When Na₃Tl₃MgCl₈ in R3̄m is calculated with r2SCAN+rVV10, the effective mass of conduction electrons within the a–b plane is 0.59 m0 and the electron effective mass along the c axis is 0.78 m0.

When LiLaOSe in P4/nmm is calculated with DFT (r2SCAN), the effective mass of conduction electrons within the a–b plane is 0.43 m0 and the electron effective mass along the c axis is 2.1 m0.

We ran r2SCAN+rVV10 on C10H7ClN2O2 in P21 and found that its conduction-band effective mass along b is 2.1 m0 and its a-axis electron effective mass is 2.6 m0.

When C₁₈H₂₄CuN₂O₁₆S₂ in P1̄ is calculated with r2SCAN+rVV10, the [11̄0]-direction electron mass is 4.1 m0.

When Li₂FeCrO₄ in P1̄ is calculated with r2SCAN+U, the effective mass mn* for electrons 10° away from [111] is 8.8 m0, the effective electron mass at 26° to the a* axis is 19 m0 and the effective mass mn* for electrons 9° away from [011̄] is 24 m0.

When RbCr₃O₈ in C2/m is calculated with r2SCAN+U, the conduction-band effective mass along b is 2.4 m0, the effective electron mass at 7° to the a direction is 7.9 m0 and the electron mass 7° off the ab-plane normal is 28 m0.

When Sr₂CdIrO₆ in C2/m is calculated with DFT (r2SCAN), the electron mass 17° off the ab-plane normal is 2.3 m0, the conduction-band effective mass along b is 4.6 m0 and the effective electron mass at 17° to the a direction is 4.9 m0.

When Tl₂LaYS₄ in P2/m is calculated with r2SCAN+rVV10, the effective mass mn* for electrons 4° away from [101] is 0.81 m0, the conduction-band effective mass along b is 1.4 m0 and the effective mass mn* for electrons 9° away from [101̄] is 1.6 m0.